First-principles data

Crystal, Symmetry, Theory, Result
CrTi6S12 (chromium titanium sulfide), #12, r2SCAN, maximum integrated spin magnetization within an atomic sphere 3.03 μ_B
Cd3CoCl8 (cadmium cobalt chloride), #166, r²SCAN+U+rVV10, maximum integrated spin magnetization within an atomic sphere 2.69 μ_B
GdRu2SiC, Cmcm, r2SCAN, maximum integrated spin magnetization within an atomic sphere 6.99 μ_B
NiAsF, #10, r2SCAN, maximum integrated spin magnetization within an atomic sphere 1.51 μ_B
RbMn3O6, C2/m, r²SCAN+U, maximum integrated spin magnetization within an atomic sphere 3.37 μ_B
HfCoIrZn intermetallic, #216, r2SCAN, maximum integrated spin magnetization within an atomic sphere 1.23 μ_B
Ti3Cu2Ga intermetallic, #123, r2SCAN, maximum integrated spin magnetization within an atomic sphere 0.71 μ_B
VCrMn, I4mm, r2SCAN, maximum integrated spin magnetization within an atomic sphere 3.07 μ_B
Ca3AgO4 (calcium silver oxide), #65, r2SCAN, maximum integrated spin magnetization within an atomic sphere 0.37 μ_B
Ba2Ti6O13 (barium titanium oxide), #12, r²SCAN+U, maximum integrated spin magnetization within an atomic sphere 0.48 μ_B
BaCoF5 (barium cobalt fluoride), #19, r²SCAN+U, maximum integrated spin magnetization within an atomic sphere 3.09 μ_B; average spin splitting in the highest 1 eV of occupied states 0.010 eV; mean spin splitting ⟨ΔE_s⟩ of the empty bands (lowest 1 eV) 0.002 eV; ΔE (lowest non-altermagnetic order minus lowest altermagnetic order) 0.0 meV per magnetic atom
MnCuAu6 intermetallic, #12, r2SCAN, maximum integrated spin magnetization within an atomic sphere 4.32 μ_B
Li2Cu2NpSe4 (lithium copper neptunium selenide), #12, r2SCAN, maximum integrated spin magnetization within an atomic sphere 3.11 μ_B
Fr2KMoCl6 (francium potassium molybdenum chloride), #225, r²SCAN+U+rVV10, maximum integrated spin magnetization within an atomic sphere 2.14 μ_B
Hf2Fe2Si2C, #12, r2SCAN, maximum integrated spin magnetization within an atomic sphere 0.54 μ_B
AgCrZrS4, Cm, r2SCAN, maximum integrated spin magnetization within an atomic sphere 2.76 μ_B
V12AuGa3 intermetallic, #47, r2SCAN, maximum integrated spin magnetization within an atomic sphere 1.11 μ_B; average spin splitting in the highest 1 eV of occupied states 0.028 eV; mean spin splitting ⟨ΔE_s⟩ of the empty bands (lowest 1 eV) 0.036 eV; maximum current spin polarization 14 %; ΔE (lowest non-altermagnetic order minus lowest altermagnetic order) 0.3 meV per magnetic atom
NaCu2AcF8 (sodium copper actinium fluoride), #97, r²SCAN+U, maximum integrated spin magnetization within an atomic sphere 0.79 μ_B; ΔE (lowest non-altermagnetic order minus lowest altermagnetic order) -0.5 meV per magnetic atom
CoTe (cobalt(II) telluride), #194, r2SCAN, maximum integrated spin magnetization within an atomic sphere 1.53 μ_B; ΔE (lowest non-altermagnetic order minus lowest altermagnetic order) -170 meV per magnetic atom
NiPtSnO6 (nickel platinum tin oxide), #102, r²SCAN+U, maximum integrated spin magnetization within an atomic sphere 1.58 μ_B; ΔE (lowest non-altermagnetic order minus lowest altermagnetic order) -21 meV per magnetic atom
ZrMnAs (zirconium manganese arsenide), #189, r2SCAN, maximum integrated spin magnetization within an atomic sphere 3.34 μ_B
NbVF6 (niobium vanadium fluoride), #225, r²SCAN+U, maximum integrated spin magnetization within an atomic sphere 2.18 μ_B
Ti4MnFe3 intermetallic, #123, r2SCAN, maximum integrated spin magnetization within an atomic sphere 1.30 μ_B
MnZrF6 (manganese hexafluorozirconate), #148, r²SCAN+U, maximum integrated spin magnetization within an atomic sphere 4.28 μ_B